Computed values

Zr3InC (C2/m) by SG4 → calculated band gap 0.00 eV
Ti<sub>3</sub>Mn<sub>5</sub>In (Imm2, no. 44) by BEEF-vdW → calculated band gap 0.00 eV
SnReS<sub>4</sub> (Cm, no. 8) by HSE06+D3(BJ) (remark: doubtful: the cells may differ in a second way, such as a distortion that only some of them made, so their differences needn't come from the stated change) → calculated band gap 0.00 eV
LiTl<sub>2</sub>TiCl<sub>6</sub>, film with its surfaces parallel to the (10-10) planes, about 12 Å thick (on the ordered crystal's own axes), with I for the outermost Cl by PBEsol+DMFT → calculated band gap 0.73 eV
InGa<sub>2</sub>Al<sub>3</sub>Sb<sub>6</sub> (R3, no. 146) by LDA → calculated band gap 0.19 eV
Ga<sub>8</sub>Al<sub>2</sub>N<sub>4</sub>As<sub>5</sub>P (Pm, no. 6) by HSE → calculated band gap 0.00 eV
V<sub>5</sub>MoMn<sub>4</sub> (P4/mmm, no. 123) by HISS → calculated band gap 0.00 eV
Sc<sub>6</sub>Au<sub>5</sub>Ag (Cmmm, no. 65) by r²SCAN → calculated band gap 0.00 eV
(1 1 0)-oriented TiNbSi<sub>4</sub> surface (F222, no. 22), 6.2 Å film by r²SCAN → calculated band gap 0.00 eV
(10-10)-oriented Zn<sub>6</sub>S<sub>5</sub>Se surface (P31m, no. 157), 5.7 Å film by HSE → calculated band gap 3.72 eV
(0 1 0)-oriented InMnF<sub>3</sub> surface (Ama2, no. 40), 13.5 Å film by optB88-vdW (remark: not the ground state) → calculated band gap 1.82 eV
Sr<sub>2</sub>NiGe<sub>2</sub> (C2/m, no. 12) by HSE → calculated band gap 0.00 eV